DFT (r2SCAN) gives Sr2VO4 (I4/mmm) an E$_f$ of -3.0 eV/atom. DFT (r2SCAN) predicts that the (1 0 0) surface plane of KAgHfTe$_3$ (P2$_1$/m) has a surface formation energy of 0.3 J m⁻². strained cells' levels (r2SCAN, without spin-orbit coupling) predicts that Cu$_2$BeGeS$_4$ (I$\bar{4}$2m) has a valence-band deformation potential of 1.6 eV. hybrid DFT (HSE06) gives ZnIn$_2$GeP$_4$ (I$\bar{4}$2m) a calculated minimum direct energy gap of 1.74 eV and a calculated band-gap energy (incl. SOC) of 1.70 eV.